DFT results

When NH* dissociation to H* and N* on the Al/Ir-terminated IrAl(110) surface is calculated with optB88-vdW//rev-vdW-DF2 (remark: the same calculation in rev-vdW-DF2 missed its lab check), the activation barrier from the adsorbed reactant is 1.55 eV. We ran r2SCAN+rVV10//rev-vdW-DF2 on the reaction Ru(C2H5)Cp(CO)2* → RuCp(CO)2* + C2H5* on Ru(0001) precovered with 10.1 O per nm² (1.59 nm² cell) (remark: the same calculation in rev-vdW-DF2 missed its lab check on clean surfaces' barriers) and found that its activation barrier from the adsorbed reactant is 1.06 eV. When the decomposition of surface-bound N2H4 to surface-bound NH2NH and H on Rh(111) with 4.0 coadsorbed Cl atoms per nm² (1.01 nm² cell) is calculated with optB88-vdW//rev-vdW-DF2 (remark: the same calculation in rev-vdW-DF2 missed its lab check on clean surfaces' barriers), the activation barrier from the adsorbed reactant is 1.11 eV, the reverse activation barrier from the separately adsorbed products is 1.02 eV and the energy of the transition state less that on the clean surface, both relative to the gas is 0.13 eV. We ran optB88-vdW//rev-vdW-DF2 on Al–CH2CHCH2 bond cleavage in adsorbed Al(CH2CHCH2), giving Al* + CH2CHCH2*, on Al/Rh-terminated RhAl(110) (remark: the same calculation in rev-vdW-DF2 missed its lab check) and found that its activation barrier from the adsorbed reactant is 0.72 eV. We ran r2SCAN+rVV10//rev-vdW-DF2 on CHNH2* → NH2* + CH* on Co/Si-terminated CoSi(100) (remark: the same calculation in rev-vdW-DF2 missed its lab check; the slab's lower magnetic state isn't used) and found that its activation barrier from the adsorbed reactant is 1.39 eV. When the reaction SiClI3* → SiI3* + Cl* on Si-terminated NbSi2(10-12) is calculated with RPBE//rev-vdW-DF2 (remark: the path may rise further; only an estimate, as no saddle converged; the reactant is unbound in this method, so this means little), the activation barrier from the adsorbed reactant is 0.15 eV. When the decomposition of surface-bound CH3CH2CH3 to surface-bound CH3CH2CH2 and hydrogen adatom on Co(0001) is calculated with rev-vdW-DF2 (remark: this method missed its lab check), the activation barrier from the adsorbed reactant is 0.85 eV and the energy of the transition state relative to the gas-phase reactant is 0.51 eV. When the dissociation of adsorbed CH3NHCH2CH into adsorbed CH3NCH2CH and H on the Ni/Si-terminated NiSi(111) surface is calculated with r2SCAN+rVV10//rev-vdW-DF2 (remark: the same calculation in rev-vdW-DF2 missed its lab check; the surface itself rearranges; the barrier may be far too high, as the path may not begin at the reactant's lowest pose), the activation barrier from the adsorbed reactant is 1.06 eV. We ran optB88-vdW//rev-vdW-DF2 on the reaction SiHOH* → OH* + SiH* on Mo(111) (remark: the same calculation in rev-vdW-DF2 missed its lab check) and found that its activation barrier from the adsorbed reactant is 0.38 eV. We ran optB88-vdW//rev-vdW-DF2 on the dissociation of adsorbed HCN into adsorbed CH and adsorbed N on the N/Ti-terminated (100) surface of TiN (remark: the same calculation in rev-vdW-DF2 missed its lab check) and found that its activation barrier from the adsorbed reactant is 2.64 eV and its energy of the transition state relative to the gas-phase reactant is 1.92 eV. We ran RPBE//rev-vdW-DF2 on the decomposition of surface-bound CCHCH2CHC to surface-bound CCHCHCHC and hydrogen adatom on Ir(111) and found that its activation barrier from the adsorbed reactant is 1.23 eV. We ran rev-vdW-DF2 on Sc(C2H5)I2* → ScI2* + C2H5* on Al/Sc-terminated Al3Sc(111) (remark: this method missed its lab check) and found that its activation barrier from the adsorbed reactant is 0.56 eV. We ran r2SCAN+rVV10//rev-vdW-DF2 on the reaction CH3NCH2* → CH3NCH* + H* on Cu(111) (remark: the same calculation in rev-vdW-DF2 missed its lab check) and found that its activation barrier from the adsorbed reactant is 0.98 eV and its energy of the transition state relative to the gas-phase reactant is -0.01 eV. We ran rev-vdW-DF2 on the reaction CH3C* → CH2C* + H* on Si/Ti-terminated C54-TiSi2(131) (axes a < b < c) (remark: this method missed its lab check) and found that its activation barrier from the adsorbed reactant is 0.55 eV. When the dissociation of adsorbed CuI into adsorbed Cu and I on Al-terminated θ-CuAl2(001) is calculated with optB88-vdW//rev-vdW-DF2 (remark: the same calculation in rev-vdW-DF2 missed its lab check; the saddle has no imaginary mode on a rigid slab; the surface itself rearranges), the activation barrier from the adsorbed reactant is 0.28 eV and the energy of the transition state relative to the gas-phase reactant is -2.90 eV. When the reaction CH* → C* + H* on Si-terminated tetragonal MoSi2(112) is calculated with optB88-vdW//rev-vdW-DF2 (remark: the same calculation in rev-vdW-DF2 missed its lab check; the surface itself rearranges), the activation barrier from the adsorbed reactant is 1.90 eV. When the decomposition of surface-bound CH3C(CH2)(CH3)NH2 to surface-bound CH3C(CH)(CH3)NH2 and hydrogen adatom on Ni(111) is calculated with rev-vdW-DF2 (remark: this method missed its lab check), the activation barrier from the adsorbed reactant is 0.40 eV. We ran rev-vdW-DF2 on the reaction Ta(N(CH3)2)5* → Ta(CH3NCH2)(N(CH3)2)4* + H* on N-terminated ε-TaN(10-11) (remark: this method missed its lab check) and found that its activation barrier from the adsorbed reactant is 0.31 eV and its energy of the transition state relative to the gas-phase reactant is -2.34 eV. We ran r2SCAN+rVV10//rev-vdW-DF2 on the elementary step Mo(NH2)F2* → Mo(HF)(NH)F* on β-Mo2N(001) with Mo/N termination (remark: the same calculation in rev-vdW-DF2 missed its lab check) and found that its activation barrier from the adsorbed reactant is 1.71 eV. When the dissociation of adsorbed CH3NCH2 into adsorbed CH3NCH and H on the Al/Co-terminated CoAl(110) surface is calculated with RPBE//rev-vdW-DF2, the activation barrier from the adsorbed reactant is 0.06 eV and the energy of the transition state relative to the gas-phase reactant is -0.88 eV. When the decomposition of surface-bound SiH2 to surface-bound SiH and hydrogen adatom on W(110) is calculated with r2SCAN+rVV10//rev-vdW-DF2 (remark: the same calculation in rev-vdW-DF2 missed its lab check), the activation barrier from the adsorbed reactant is 0.03 eV. When the reaction SiI2N(C(CH3)(NCH3))(CH3)* → Me-amd* + SiI2* on Si-terminated CoSi2(111) (Me-amd: N,N'-dimethylacetamidinate) is calculated with r2SCAN+rVV10//rev-vdW-DF2 (remark: the same calculation in rev-vdW-DF2 missed its lab check), the activation barrier from the adsorbed reactant is 0.62 eV. We ran r2SCAN+rVV10//rev-vdW-DF2 on the reaction Ru(tmm)(CO)* → Ru(tmm)* + CO* on Al-terminated RuAl(100) (tmm: trimethylenemethane) (remark: the same calculation in rev-vdW-DF2 missed its lab check) and found that its activation barrier from the adsorbed reactant is 1.55 eV. When the reaction Ni(CH2CCH2)(Cp)* → Ni(Cp)* + CH2CCH2* on Ni-terminated δ-Ni2Si(100) (axes b < a < c) is calculated with r2SCAN+rVV10//rev-vdW-DF2 (remark: the same calculation in rev-vdW-DF2 missed its lab check), the activation barrier from the adsorbed reactant is 0.28 eV.